DFT results

r²SCAN+rVV10 predicts that cubic NaBi₃Se₄ (Pm-3m, cubic) has a formation energy of -0.49 eV/atom.
r²SCAN+rVV10 gives tetragonal Mg₂AlVN₄ (I-4, tetragonal) (temperature: 300) a lattice thermal conductivity along c at 300 K by the Boltzmann equation in r2SCAN of 64.16 W/(m K).
HSE predicts that SrLa2O4 (Fd-3m) has a theoretical least direct gap of 5.16 eV, a density of 5.23 g/cm³ and an energy above competing phases of 61 meV/atom.
r²SCAN predicts that cubic Sr₄Re₆O₁₉(100) surface (Pn-3, cubic) has a work function of 4.03 eV.
r²SCAN+rVV10 predicts that hexagonal Er₅Ga₃ (P6₃/mcm, hexagonal) has a highest plasma frequency of 2.13 eV and a ratio of the highest to the middle plasma frequency of 1.4.
phonons alone in r²SCAN, at 300 K predicts that hexagonal SrGa₂ (P6/mmm, hexagonal) (spin-orbit: if heavy) has a phonon-limited resistivity at 300 K in r2SCAN, with any correction for spin-orbit coupling of 27.58 μΩ cm and a mean free path of electrons at 300 K in r2SCAN, with any correction for spin-orbit coupling of 8.2 nm.
r²SCAN+U gives Tl2CoMnO6 (P21/c) a volume of 11.2 Å³/atom.
Boltzmann equation in r²SCAN gives β-Ga2Se3 (Cc) a share of the lattice thermal conductivity that is tunnelling between modes at 300 K by the Boltzmann equation in r2SCAN of 1.59 %, a ratio of the best direction's lattice thermal conductivity to the worst's at 300 K by the Boltzmann equation in r2SCAN of 1.45, a lattice thermal conductivity in its worst direction at 300 K by the Boltzmann equation in r2SCAN of 4.43 W/(m K), a mean width of the phonons, as a share of their frequency, at 300 K by the Boltzmann equation in r2SCAN of 0.98 % and a mean lattice thermal conductivity at 300 K by the Boltzmann equation in r2SCAN of 5.26 W/(m K). When Ga2Se3 (phase not stated) is measured, the thermal conductivity is 0.005 W/(cm K) (298 K, lattice part).